With PBEsol, we obtain for olivine-type CdLiO₄P (ε_[100] = -0.75%, uniaxial) a longest O–neighbour distance in the first coordination sphere of 1.569 Å and a mean strain normal to the load axis of 0.231 %. With PBE, we obtain for monoclinic Bi₄IO₄Sb in C2/m an electronic density of states near the Fermi level (within about 0.2 eV) of 0.080 states/eV per atom.